First-principles data

1. Ru-site Zr in amorphous Ru₅₀Zr₅₀, averaged over the different sites: RPBE on r2SCAN geometries (remark: not checked against measurements; a learned potential made the glass; only 1 site gave a value; sites were chosen for an easy hop of the host's atom) Em (hop into adjacent Ru vacancy) 0.95 eV